First-principles data

## CaCu2S2 (space group P-3m1), Cu on Ca's site
r²SCAN with HSE06 band edges results
(0/−) defect level above the top of the valence band: 0.07 eV
(0/−) defect level below the bottom of the conduction band: 2.35 eV

## InSbS (space group Cm)
r²SCAN+rVV10 results
bulk interlayer spacing: 6.46 Å
shortest interlayer contact: 3.42 Å

## zinc oxide, Mg–vacancy defect pair (Mg(Zn)–V(Zn))
HSE06 results
(+/0) defect level above the top of the valence band: 0.34 eV
(+/0) defect level below the bottom of the conduction band: 2.19 eV
(0/−) defect level above the top of the valence band: 0.73 eV
(0/−) defect level below the bottom of the conduction band: 1.80 eV
(−/2−) defect level above the top of the valence band: 1.09 eV
(−/2−) defect level below the bottom of the conduction band: 1.44 eV

## BiSb3Te6 (space group R-3m), N on Te's site, site 18h at 0.16 0.84 0.12
r²SCAN+rVV10 with HSE06 band edges results
(0/−) defect level above the top of the valence band: 0.00 eV
(0/−) defect level below the bottom of the conduction band: 0.52 eV

## cadmium pyroborate (space group #2), F on the O site, most favourable growth environment for this defect, position 2i, (x, y, z) = (0.26, 0.29, 0.52)
r²SCAN with HSE06 band edges results
ΔEf(q = +1) with the Fermi energy at the VBM: -1.95 eV
ΔEf(q = -1) with the Fermi energy at the VBM: 6.01 eV

## NaPrTe2 (space group #227), Pr antisite on the Na site, under the most favorable growth conditions for the defect
r²SCAN+rVV10 with HSE06 band edges results
remark: further charges may be stable
formation energy with the Fermi level at midgap: -1.04 eV

## yttrium oxide, Y diffusion via vacancies, bixbyite, q = -3
RPA+ on r²SCAN's orbitals results
remark: not checked against measurements
E_mig for a single NN jump of 3.52 Å: 3.12 eV

## Re3As7 (space group #229), Sn as a dilute alloying solute
r2SCAN results
remark: it replaces As
enthalpy of solution at saturation: -0.03 eV
ΔV on adding the solute: 4.8 Å³ per solute atom

## SrPd5(10-11) slab (space group #191), top layer half a plane of Pd, then Pd and SrPd2
r2SCAN results
Pd surface-atom displacement along the outward normal, referenced to the slab center: -0.07 Å

## 1T-titanium diselenide, Mn as a dilute alloying solute
r²SCAN+rVV10 results
remark: it replaces Ti; with a chemical potential of -3.91 eV for the replaced atom
solution energy relative to the elemental solute: -1.85 eV

## RhSb (space group #62), neutral Sb vacancy, Sb-rich chemical potentials
r2SCAN results
formation energy without structural relaxation: 2.66 eV
ΔM_tot: 0.0 μ_B

## Cd3ZnSe4 (space group P-43m), Se on Zn's site
HSE06 results
(2+/+) defect level above the top of the valence band: 0.23 eV
(2+/+) defect level below the bottom of the conduction band: 1.47 eV
(+/0) defect level above the top of the valence band: 0.47 eV
(+/0) defect level below the bottom of the conduction band: 1.23 eV